[DFT-HSE06] TiV2O4 (space group Fd-3m) (remark: without scattering by spins): 300 K lattice thermal conductivity (LTC) along a from the Peierls–Boltzmann equation using HSE06 = 28.95 W/(m K), HSE06 phonon thermal conductivity in the b direction at room temperature from Boltzmann transport theory = 28.95 W/(m K), phonon thermal conductivity along c at room temperature from Boltzmann transport calculations with the HSE06 hybrid functional = 28.95 W/(m K), average isotopically pure lattice thermal conductivity at room temperature (BTE, HSE06) = 29.18 W/(m K), lattice thermal conductivity (LTC) along the highest-LTC direction, HSE06-BTE, 300 K = 28.95 W/(m K)
[DFT-HSE06] Ca₄SbAsO (space group I4mm): 300 K lattice thermal conductivity (LTC) along a from the Peierls–Boltzmann equation using HSE06 = 3.95 W/(m K), HSE06 phonon thermal conductivity in the b direction at room temperature from Boltzmann transport theory = 3.95 W/(m K), phonon thermal conductivity along c at room temperature from Boltzmann transport calculations with the HSE06 hybrid functional = 2.59 W/(m K), κ-weighted median phonon MFP (HSE06, BTE, 300 K) = 31.5 nm, average isotopically pure lattice thermal conductivity at room temperature (BTE, HSE06) = 3.52 W/(m K), relative contribution of four-phonon processes to the scattering of heat-carrying modes at room temperature, from the Boltzmann transport equation with HSE06 = 9.4 %